First-principles data

PBEsol + dilute-defect thermodynamics with r2SCAN vibrations run on dihafnium silicide in #140, Hf_Si–Si_i defect pair, most stable of the geometries considered (remark: not checked against measurements) finished: log10 c_eq (per lattice site) at 400 °C, stoichiometric composition = -50.0, log10 of the equilibrium defect site fraction (per lattice site) at 400 °C, 0.2 at.% Hf excess = -43.1, log10 of the equilibrium defect site fraction (per lattice site) at 400 °C, 0.2 at.% Si excess = -55.3
PBEsol + dilute-defect thermodynamics with r2SCAN vibrations run on tantalum trialuminide in #139, Taᵢ defect, D0_22-ordered tetragonal phase, Ta interstitial sharing an Al site with the Al atom, Ta-Al axis ≈ ⟨001⟩ (remark: not checked against measurements) finished: log10 c_eq (per lattice site) at 400 °C, stoichiometric composition = -47.2, log10 of the equilibrium defect site fraction (per lattice site) at 400 °C, 0.2 at.% Al excess = -53.7, log10 of the equilibrium defect site fraction (per lattice site) at 400 °C, 0.2 at.% Ta excess = -42.2
PBEsol + dilute-defect thermodynamics with r2SCAN vibrations run on Al₃Os₂ in #139, V_Al defect, site point group 4mm, Wyckoff multiplicity 4 (remark: the same calculation in r2SCAN missed its lab check on diffusion in compounds; uses lower magnetic states in which it wasn't relaxed) finished: log10 c_eq (per lattice site) at 400 °C, stoichiometric composition = -17.0, log10 of the equilibrium defect site fraction (per lattice site) at 400 °C, 0.2 at.% Al excess = -20.3, log10 of the equilibrium defect site fraction (per lattice site) at 400 °C, 0.2 at.% Os excess = -13.7
r2SCAN + dilute-defect thermodynamics with r2SCAN vibrations run on zirconium trialuminide in #139, Zr_Al defect, 4-fold site with mmm. site symmetry, D0_23 (Al3Zr-type) structure (remark: not checked against measurements) finished: log10 c_eq (per lattice site) at 400 °C, stoichiometric composition = -20.9, log10 of the equilibrium defect site fraction (per lattice site) at 400 °C, 0.2 at.% Al excess = -32.5, log10 of the equilibrium defect site fraction (per lattice site) at 400 °C, 0.2 at.% Zr excess = -11.6